Computed values

With r²SCAN, we obtain for gallium on the silicon site (GaSi) (3-fold site) in Yb3Si5 (#157) (1/15 substitution) an a-axis length of 6.716 Å, a lattice parameter c of 4.113 Å, an average bond length at the dopant site (3 nearest neighbors) of 2.415 Å and a relative change in mean atomic volume of 1.746 %. Calculations on a neutral Se vacancy (site 4 of 4) in Zr5S2Se8 (C2/m) (30-atom cell, from the pure elements) with vdW-DF (remark: doubtful: it includes the strain energy of another functional's geometry) yield a defect formation energy of 3.16 eV. Calculations on tin on the indium site (SnIn) in Al3GaIn2Sb6 (#3) (1/4 substitution) with HSE06 yield a calculated width of the largest electronic gap close to EF of 0.574 eV and a calculated occupied-unoccupied gap of 0.000 eV. Calculations on ZrSe2Cl2 (C2/m) with r²SCAN+D3(BJ) yield an enthalpy of formation of -1.57 eV/atom. Calculations on neutral interstitial nitrogen (N_{i}) in Ti2TaC2Si (#164) (48-atom host supercell, chemical potentials taken from the elemental phases) with r²SCAN+SOC (remark: doubtful: it includes the strain energy of another functional's geometry) yield a defect formation energy of -1.05 eV. With PET-OMat-S+D3(BJ) (machine-learned potential), we obtain for the (101) surface of Hf4TiZn5 (P4/mmm) (6.3 Å film) a surface formation energy of 2.26 J m-2. With WC, we obtain for Al substituting for Zn in ZnTiSiO5 (Cc) (1 in 4) a total spin magnetic moment of the cell of 1 Bohr magnetons and a maximum local spin moment of 0.675 Bohr magnetons. Calculations on a neutral phosphorus monovacancy (VP) (site 1 of 3) in In3P2As (#25) (24 atoms per supercell) with r²SCAN (remark: doubtful: the moment doesn't fit the electron count, so bands are partly filled on this k-mesh) yield a total spin magnetic moment of the cell of 0.861 Bohr magnetons and a maximum local spin moment of 0.094 Bohr magnetons.